First-principles data

crystal	symmetry	system	functional	remark	result
H atom transfer from adsorbed CH2CHC to the Si-terminated NiSi2(111) surface, leaving CHCHC*	-	-	RPBE//rev-vdW-DF2	not checked against measurements	ΔE_rxn (species adsorbed separately) 0.12 eV
aqueous Ge–Ge bond scission in the Ge model cluster GeF3–GeH3 by HF	-	3 further explicit waters, etchant at 1 mol/L, an alternative to the lowest path found, associative path	ωB97M-V/C-PCM//B3LYP-D4	this method missed its lab check; ωB97M-V's barriers for Ge and SiGe are far above those from measured etch rates	effective activation Gibbs energy at 25 °C (maximum rise above the lowest preceding minimum, reactants included) 192.4 kJ/mol
α-cristobalite SiO2(101) surface with 4.9 single silanol groups per nm²	-	band of the Hf-O stretch of OH bonded to Hf (mixed with the bend of OH bonded to Hf; the 2nd highest in wavenumber of 3 such; one mode per cell) at the reacting site before the step Hf-O-H* + ZrCl4 → Hf-O-ZrCl3* + HCl (earlier: HfCl4 binds at O-H and loses Cl as HCl, then H2O replaces the grafted group's Cl with OH, releasing HCl (three times)), 1.6 nm² cell	rev-vdW-DF2	such values missed their lab check in r2SCAN+rVV10; less sure, as it couples to atoms that were held	harmonic frequency 609 1/cm
oxygen vacancy in amorphous indium–gallium–zinc oxide (In:Ga:Zn atomic ratio 1:1:2)	-	162-atom sample no. 1	DD-PBE0 + transition-state theory with r2SCAN prefactors	a learned potential made the glass; not checked against measurements; corrected for the glass's own relaxation	Arrhenius Ea of defect diffusivity D, charge +2, 100–400 °C 1.18 eV; log10 D0 (cm²/s), q = +2, 100–400 °C -2.5
BaPd2P2	P4/mmm	r2SCAN structure	r2SCAN + spin-orbit coupling + Boltzmann transport with a constant mean free path	the same calculation in r2SCAN missed its lab check; so anisotropic that a polycrystal's value can lie far from the mean	ordinary low-field Hall coefficient RH for B ∥ a at 295 K (negative for electrons) 3.37 ×10⁻¹⁰ m³/C; weak-field ordinary Hall constant at 295 K for a c-axis field (positive if hole-like) -1.33 ×10⁻¹⁰ m³/C; direction-averaged ordinary low-field Hall coefficient RH at 295 K (negative for electrons) 1.80 ×10⁻¹⁰ m³/C
bare Si(100), with buckled dimers (p(2×2))	-	C atom (bonded to H, 2 C and Pt) of intact adsorbed Pt(MeCp)Me3, coverage 0.85 per nm²	HSE06 ΔSCF on r2SCAN+rVV10 geometries	not checked against measurements; partly dissociated, with a bond stretched by over 18%; at best metastable, as a reacted form is lower; less sure, as electrons probably drifted into a level that the hole pulls down	core-level C 1s binding-energy shift (relative to C bonded to H, 2 C and Pt in gaseous Pt(MeCp)Me3, 1.41, 1.43 and 2.33 Å from its heavy neighbours) -0.86 eV
an adatom of Bi on free-standing monolayer GaS	-	-	dielectric-dependent range-separated hybrid r2SCAN	the defect holds the carrier little better than the perfect sheet does; such values missed their lab check	double donor level (2+/+) above Ev -0.12 eV; double donor level (2+/+) below Ec 4.41 eV; ε(+2/+1) vs. vacuum -7.46 eV
wurtzite GaN	-	(0001) film at -2% biaxial strain, single domain	LDA	not checked against measurements	stiffness tensor element c11 401 GPa; stiffness tensor element c12 170 GPa; stiffness tensor element c13 111 GPa; stiffness tensor element c33 455 GPa; stiffness tensor element c44 93 GPa
gaseous Zn(NMe2)2	-	name: bis(dimethylamido)zinc	ωB97M-V//ωB97X-D3(BJ)	the ion is at best metastable	Zn 4s contribution to the orbital occupied by the extra electron at the optimized anion geometry 46 %; N 2p contribution to the orbital occupied by the extra electron at the optimized anion geometry 14 %; N 2s contribution to the orbital occupied by the extra electron at the optimized anion geometry 6 %; fraction of the excess-electron orbital not spanned by the occupied free-atom shells at the anion equilibrium geometry 28 %; √⟨r²⟩ of the excess-electron orbital at the anion's equilibrium structure 2.3 Å
gas-phase dissociative electron attachment e⁻ + InMe(OMe) → InMe⁻ + OCH3	-	-	ωB97M-V//ωB97X-D3(BJ)	not checked against measurements	thermochemical onset at 0 K 1.69 eV
decomposition of adsorbed CH2CHC to adsorbed CHCHC and adsorbed H on the nitrogen-terminated (10-11) face of ε-TaN	-	-	rev-vdW-DF2	not checked against measurements	ΔE_rxn (species adsorbed separately) -0.25 eV
a-In–Ga–Zn–O with cation ratio In:Ga:Zn = 5:1:6	-	O atom (bonded to 4 Zn; 2.66 Å from the defect) at an O vacancy holding one H (charge +1; as H on metal; the missing O was bonded to 1 In, 1 Ga and 2 Zn; nearest metals Ga at 1.8 Å, Zn at 2.0 Å, In at 2.1 Å, Zn at 2.7 Å and Zn at 3.0 Å)	HSE06 on r2SCAN geometries	such values missed their lab check; a learned potential made the glass	C_Q (e²qQ/h) of ¹⁷O -2.14 MHz
scission of surface-bound CH3CH into surface-bound CH3 and CH on W(110)	-	-	RPBE//rev-vdW-DF2	not checked against measurements	ΔE_rxn (species adsorbed separately) -0.98 eV
single Ga atom on freestanding monolayer h-BN with one N vacancy	-	at the transition state for passing through	r2SCAN+rVV10	-	sheet deformation energy 6.79 eV
GaAs(110), with one OH on each top Ga and one H on each top As	-	etch step *Ga + *AsH2 + HCl(g) → *Ga-Cl + AsH3(g) (HCl turning AsH2 into AsH3; once the site has reacted with 1 HCl), 1.35 nm² cell	RPBE//r2SCAN+rVV10	not checked against measurements; a barrierless path may exist; a higher saddle may lie on the way; a lower path may exist; a surface atom is also pulled from its site; the saddle covers only a later part of the step; the surface is metastable, as it has a lower form	relative energy of the transition state, with the separated reactants as zero 0.49 eV
*SiH3SiH2SiH2 → *SiH2SiH2 + *SiH3 on the Si-terminated (112) facet of tetragonal-phase WSi2	-	-	rev-vdW-DF2	not checked against measurements	ΔE_rxn (species adsorbed separately) -0.93 eV